Simulation summary

Na2HgSnSe4 (Pmn21) by DFT-r2SCAN => density ρ 4.54 g/cm³, signed distance to the hull of all other phases (positive above) 18 meV/atom, cohesive energy E_c 2.74 eV per atom
SnBrCl (No. 38) by optB86b-vdW => mean atomic volume 29 Å^3/atom
LiRuB (Pbcm) by DFT-r2SCAN => magnetic moment 0.0 μB/atom
orthorhombic hydrogen chloride by r2SCAN+rVV10 => density ρ 1.68 g/cm³, signed distance to the hull of all other phases (positive above) -526 meV/atom, cohesive energy E_c 2.46 eV per atom; vs experiment: density 1.56 g/cm³ (solid, corrected to 0 K)
Cs₂TlWBr₆ (No. 225) by r2SCAN+rVV10 => magnetic moment 0.0 μB/atom
Na2O2 (Immm) by derived from G0W0 with the Bethe-Salpeter equation (from r2SCAN) => calculated optical bandgap mismatch relative to a target of 3.9 eV 0.54 eV
LiHf₂PTe₂ (No. 164) by DFT-r2SCAN => enthalpy of formation -1.2 eV per atom
ScMgGa (Cmcm) by DFT-r2SCAN => magnetic moment 0.1 μB/atom
KTaCl6 (C2/m) by r2SCAN+rVV10 => enthalpy of formation -1.9 eV per atom
Li₆SrON₂ (No. 166) by DFT-r2SCAN => density ρ 2.81 g/cm³, signed distance to the hull of all other phases (positive above) 46 meV/atom, cohesive energy E_c 3.29 eV per atom
rubidium tin trichloride (RbSnCl₃) (No. 161) by HSEsol => calculated band gap 3.6 eV
Na₃VOS₃ (No. 36) by DFT-HSE06 => calculated direct band gap 2.97 eV
CuHf₂N₃ (No. 166) by DFT-r2SCAN => enthalpy of formation -1.4 eV per atom
CaCuBi (No. 194) by DFT-PBE => mean atomic volume 25 Å^3/atom
Cs₂CaSnBr₆ (No. 225) by r2SCAN+rVV10 => enthalpy of formation -1.8 eV per atom
Cs₂SnAs₂S₆ (No. 164) by DFT-HSE06 => calculated band gap 1.2 eV
Zr₂RuCd (No. 123) by DFT-r2SCAN => magnetic moment 0.0 μB/atom
rubidium hydroxide (RbOH) (No. 36) by r2SCAN+rVV10 => density ρ 3.73 g/cm³, signed distance to the hull of all other phases (positive above) -195 meV/atom, cohesive energy E_c 3.46 eV per atom; vs experiment: RbOH (P21/m): density 3.2 g/cm³ (298 K)
NaLi₃Co₂Ga₆ (No. 191), nonmagnetic calculation by DFT-r2SCAN => calculated band gap 0.0 eV
Ba₂NiMnO₆ (No. 166) by PET-OMat, harmonic, on a structure that the potential relaxed and DFT didn't => frequency of the softest zone-centre optic mode with a machine-learning interatomic potential (negative when imaginary) 71 cm⁻¹, ML-potential frequency of the top Gamma-point phonon excluding the LO shift 588 cm⁻¹, minimum phonon frequency over cell-doubling q-points with a machine-learned interatomic potential (negative values denote imaginary frequencies) 38 cm⁻¹, MLIP minimum phonon frequency ω_min (negative if imaginary, otherwise 0) 0 cm⁻¹, maximum phonon frequency (machine-learning potential) 600 cm⁻¹, ⟨ω_ph⟩ (ML potential) 286 cm⁻¹
LiSrScF₆ (No. 14) by DFT-r2SCAN => high-frequency dielectric constant ε_∞ (r2SCAN) 2.17
ZrBrCl (No. 12) by r2SCAN+rVV10 => mean atomic volume 24 Å^3/atom
spinel CuCo₂Se₄ (No. 227) by r2SCAN+rVV10 => mean atomic volume 17 Å^3/atom
SrSnN₂ (No. 166) by r2SCAN+rVV10 => signed distance to the hull of all other phases (positive above) 55 meV/atom